At the HSE06 ΔSCF on r2SCAN+rVV10 geometries level, a surface Hf atom (bonded to 6 O, and to N of the adsorbate; 0.8 Å below the adsorbate-free surface's top heavy atom; one of 2 alike) beside intact adsorbed ZrCp(NMe2)3 on bare, unpassivated (-111) surface of the monoclinic polymorph of HfO2 (adsorbed at a surface density of 0.76 × 10¹⁴ per cm²) (remark: its lab check passed, but had no case like this; less sure for a transition metal in a compound) shows a ΔE_B(Hf 4f7/2) relative to the substrate line of -0.23 eV.